Simulation summary

(010) monoclinic Y6GaTe5 surface in C2/m, #12, film thickness 19.2 Å; MS1; density of states within about 0.2 eV of the Fermi level 0.508 states/eV per atom
(001) orthorhombic CrCo2 surface in Cmcm, #63, film thickness 9.8 Å; r2SCAN (remark: doubtful); density of states within about 0.2 eV of the Fermi level 0.979 states/eV per atom; spin polarisation near the Fermi level -28.38 %; largest spin moment on one atom 2.986 μB
cubic V3Ru in Fm-3m, #225; PBEsol; density of states within about 0.2 eV of the Fermi level 0.554 states/eV per atom; mean Fermi velocity 4.963 10⁵ m/s
(001) orthorhombic Zr2CuGe4 surface in Cmcm, #63, film thickness 9.4 Å; PBEsol; density of states within about 0.2 eV of the Fermi level 0.498 states/eV per atom
Sr2Zn6Ga3, (10-10) film, about 13 Å thick (on the ordered crystal's own axes), with Tl for the outermost Ga; PBEsol; density of states within about 0.2 eV of the Fermi level 0.375 states/eV per atom
(10-10) hexagonal Sc3CoIn surface in P63/mmc, #194, film thickness 5.9 Å; PBEsol; density of states within about 0.2 eV of the Fermi level 1.410 states/eV per atom
(110) monoclinic La2Fe2P2N surface in C2/m, #12, film thickness 6.9 Å; PBEsol; density of states within about 0.2 eV of the Fermi level 0.679 states/eV per atom
(10-10) hexagonal Zr6CuTe2 surface in P-62m, #189, film thickness 13.1 Å; optPBE-vdW; density of states within about 0.2 eV of the Fermi level 1.214 states/eV per atom
monoclinic HfZrSeTe3 in Cm, #8; LDA; density of states within about 0.2 eV of the Fermi level 0.225 states/eV per atom
ScHf2Zn9, (100) film, about 8 Å thick (on the ordered crystal's own axes), with Ag for the outermost Zn; r2SCAN; density of states within about 0.2 eV of the Fermi level 0.675 states/eV per atom
(110) monoclinic Pd2Au3Sn2 surface in C2/m, #12, film thickness 9.8 Å; WC; density of states within about 0.2 eV of the Fermi level 0.447 states/eV per atom
(100) monoclinic Pd8Cu2In surface in C2/m, #12, film thickness 19.8 Å; r2SCAN; density of states within about 0.2 eV of the Fermi level 0.824 states/eV per atom
(010) monoclinic Ca2Fe2Ge2N surface in C2/m, #12, film thickness 3.9 Å; PBEsol; density of states within about 0.2 eV of the Fermi level 0.589 states/eV per atom
(110) L21 HfNi2Al surface, film thickness 10.6 Å; WC; density of states within about 0.2 eV of the Fermi level 0.615 states/eV per atom
(001) orthorhombic CaAuAl2 surface in Cmcm, #63, film thickness 14.0 Å; r2SCAN; density of states within about 0.2 eV of the Fermi level 0.533 states/eV per atom
Zr4AuIn3 in P4/mmm; HSE06; density of states within about 0.2 eV of the Fermi level 0.505 states/eV per atom
orthorhombic ScIrAl2 in Cmcm, #63; PBEsol; density of states within about 0.2 eV of the Fermi level 0.573 states/eV per atom; shear modulus (Hill average) 49.21 GPa; Young's modulus (Hill average) 130.4 GPa; Poisson's ratio (Hill average) 0.325; longitudinal speed of sound in a polycrystal 5.168 km/s; transverse speed of sound in a polycrystal 2.630 km/s
(001) cubic CmAs surface in Fm-3m, #225, film thickness 8.7 Å; LDA; density of states within about 0.2 eV of the Fermi level 0.178 states/eV per atom; spin polarisation near the Fermi level 27.55 %; largest spin moment on one atom 6.648 μB
(11-20) rhombohedral V2IrC surface in R3m, #160, film thickness 7.1 Å; r2SCAN; density of states within about 0.2 eV of the Fermi level 0.831 states/eV per atom
(0001) hexagonal Au3Cu3Ga surface in P63/m, #176, film thickness 11.2 Å; r2SCAN; density of states within about 0.2 eV of the Fermi level 0.318 states/eV per atom
Nb5WMn4 in P4/mmm, (110) surface, 4.3 Å film; PBEsol; density of states within about 0.2 eV of the Fermi level 1.283 states/eV per atom
(10-10) hexagonal nickel polonide surface in P63/mmc, #194, film thickness 10.8 Å; LDA; density of states within about 0.2 eV of the Fermi level 0.603 states/eV per atom
monoclinic Hf2TiC2 in C2/m, #12; LDA; density of states within about 0.2 eV of the Fermi level 0.389 states/eV per atom
(001) orthorhombic Ir2Rh surface in Immm, #71, film thickness 16.2 Å; r2SCAN; density of states within about 0.2 eV of the Fermi level 1.249 states/eV per atom